DFT results

DD-PBE0 on HSE06 geometries gives Ge incorporated on the Hf sublattice in ZrHfO4 (space group Pc) (polar orthorhombic phase, Hf and Zr in alternate (001) planes, charge +1, spin 1/2, about C1 symmetry, nucleus: O with 1 Ge at 1.89 Å, 1 Zr at 2.39 Å and 1 Hf at 2.60 Å, with the most spin) a ¹⁷O Fermi contact term of -40.0 MHz, an anisotropic ¹⁷O hyperfine coupling constant b (A∥ = a + 2b) of -105 MHz, a ¹⁷O quadrupolar coupling constant CQ of -9.93 MHz and an atomic spin population (Voronoi partitioning) of 0.673 electrons.

HSE06 (relaxed in HSE06) gives oxygen vacancy in amorphous mixed In–Ga oxide, metal ratio In:Ga = 1:1 (model 1 (180 atoms/cell), Fermi level at EC, reservoir ½O2) (remark: a learned potential made the glass; not checked against measurements; corrected for the glass's own relaxation) a formation energy of the most favorable site in the +2 charge state of 1.76 eV.